Formula, System, Functional, Shortest Hf–O(carboxyl) bond length [Å], Longest Hf–O(carboxyl) bond length [Å], Shortest Hf–O(hydroxide) distance [Å], Maximum Hf–O bond length to a hydroxide ligand [Å], Hf–Ow bond distance [Å]
[Hf(C₂O₄)(OH)₃(H₂O)]⁻(aq), "distorted octahedral, singlet, ligand bound by 2 carboxyl O; ligand, in any protonation state: oxalate", B3LYP-D4/C-PCM with no outer waters, 2.198, 2.204, 2.009, 2.015, 2.363